SrAg$_2$ (P6/mmm, #191)
functional: r²SCAN
E$_{form}$: -0.27 eV per atom

Ca$_2$In$_5$Si (P4/mmm, #123)
functional: r²SCAN
E$_{form}$: -0.29 eV per atom

RbNaBr2 (R-3m)
functional: r²SCAN+rVV10
volume: 32.3 Å³ per atom

SrMg$_5$As$_4$ (P2/m, #10)
functional: HSE
calculated min. direct gap: 1.84 eV

La$_2$O$_2$(C$_4$O$_4$) (C2/m, #12)
functional: r²SCAN
magnetization M: 0.00 μB per atom

RaAu (Cmcm, #63), wavelength: 633, thickness: 10
functional: PBEsol, from the optical spectrum
Drude plasma energy ħω_p: 4.34 eV

Zn$_4$SbPI$_2$ (I$\bar{4}$, #82), gap: G0W0, wavelength: 1550, thickness: 500
functional: an independent-particle absorption spectrum (r²SCAN+rVV10, shifted to G0W0's gap)
calculated offset of the absorption edge above E$_g$: 0.05 eV
1550 nm refractive index: 2.60
Δn at 1550 nm: 0.024

CaAgP (P6$_3$/mmc, #194)
functional: r²SCAN+rVV10
electron density-of-states effective mass: 1.653 mₑ
electron effective mass in the lightest direction: 0.31 mₑ
heaviest principal electron mass: 2.121 mₑ
energy separation to the next conduction band at the CBM: 0.46 eV
hole DOS mass: 0.338 mₑ
m$_h$* along the lightest direction: 0.121 mₑ

InSi$_2$SCl (P3m1, #156), temperature: 300, bands: hse06, carriers: electrons, doping: 19
functional: strained cells' levels (r²SCAN, without spin-orbit coupling)
deformation potential Ξ of the conduction band: 1.7 eV

KScTe2 (P3m1)
functional: r²SCAN+rVV10
remark: without LO-TO splitting
highest-frequency Γ mode without LO–TO splitting: 241 cm^-1

LaBeSi (P$\bar{6}$m2, #187)
functional: GGA-PBEsol
logarithmic average phonon frequency ω$_{log}$: 19.0 meV
intrinsic London penetration depth: 64 nm
superconducting coherence length in the clean limit: 38 nm
superconducting gap variation over the Fermi surface: 37 %
electron–phonon coupling constant times mean square phonon energy: 554 meV²

LaGaSb$_2$ (C222$_1$, #20)
functional: r²SCAN
magnetization M: 0.00 μB per atom